LC-ωPBE-D3(BJ)/SMD//B3LYP-D4 predicts that aqueous-phase scission of the silicon–nitrogen bond in Si(CH3)3-NHSiH3 (a molecular model for SiCN) by the HF2⁻ ion (3 extra explicit H2O, [etchant] = 1 M, associative pathway) (remark: this method missed its lab check) has a free energy of the pre-reaction complex with respect to the isolated reactants at 25 °C of 29.1 kJ/mol, a free energy of the Si–F bond-forming transition state TS1 relative to the isolated reactants at 25 °C of 79.4 kJ/mol, a Gibbs free energy of the intermediate (adduct) relative to the separated reactants at 25 °C of 51.9 kJ/mol and a Gibbs free energy of the product complex relative to the separated reactants at 25 °C of 2.5 kJ/mol.

r²SCAN predicts that Ir in Fm-3m (in tension along [111], other stresses relaxed) (remark: past the first instability in r2SCAN) has a lowest phonon frequency at 10% tensile strain (small-supercell wavevectors, translational modes excluded, negative if imaginary) of -1.76 THz and a lowest phonon frequency at 15% tensile strain (small-supercell wavevectors, translational modes excluded, negative if imaginary) of -3.25 THz.

a collision-limit estimate on ωB97M-V//PBE0-D3(BJ) gives the gas-phase reaction HfH4 → HfH3 + H (remark: not checked against measurements) a log10(k∞,max/s⁻¹) at 200 °C of -19.6, a log10(k∞,max/s⁻¹) at 300 °C of -13.2 and a log10(k∞,max/s⁻¹) at 400 °C of -8.7.

r2SCAN ΔSCF predicts that interstitial Al in wurtzite AlN in P63mc (charge +1, atom: Al with 4 N at 1.84 to 1.97 Å and 1 Al at 2.49 Å, bonded to the defect's own Al) (remark: such values missed their lab check, which had only other elements) has an Al 2p core-level binding energy shift from the defect-free crystal of 0.99 eV, an initial-state contribution to the Al 2p core-level shift relative to the perfect crystal of 1.04 eV and a core-hole screening component of the aluminum 2p XPS chemical shift vs. the defect-free crystal of -0.05 eV.

r2SCAN-D4//ωB97X-D3(BJ) gives the gas-phase ion-pair formation e⁻ + PCl2(OEt) → PCl(OEt)⁺ + Cl⁻ + e⁻ (remark: not checked against measurements) a 0 K thermochemical limit for the reaction of 7.39 eV.

DD-PBE0 predicts that substitutional N at the O site in a-InGaZnO with In:Ga:Zn = 2:1:1 (O site, first coordination shell in the undefected structure: 2 Ga (1.86, 1.90 Å) + 1 In (2.05 Å)) (remark: a learned potential made the glass; not checked against measurements, and a related check on crystals missed; one site in one model) has a (+/-) defect level below the bottom of the conduction band of 1.06 eV and a (+/-) defect level above the top of the valence band of 2.26 eV.

HSE gives Br on As's site in zinc-blende AlAs in F-43m (remark: a charge may not be stable) a ZPL energy for hole capture by the +1 charge state of 1.63 eV, a Franck–Condon shift for hole capture at charge +1 of 0.48 eV, a mean energy of the phonons coupled to hole capture by a centre of charge +1 of 26 meV, a HR factor S, lower limit (h⁺ capture, charge state +1) of 18.8, a classical barrier ΔE_b for non-radiative hole capture in the +1 charge state of 0.68 eV and a luminescence peak if a centre of charge +1 captures a hole radiatively of 1.15 eV.

HSE06 at r2SCAN's lattice predicts that a H–vacancy defect pair (H_i–V_Zn) in GaInO4Zn in P2/m (Ga and Zn ordered in rows, charge -1, Cs symmetry, local vibrational mode: the 2nd highest of 3, a bend or wag of H across its bond to O) has a harmonic vibrational wavenumber of 831 cm-1.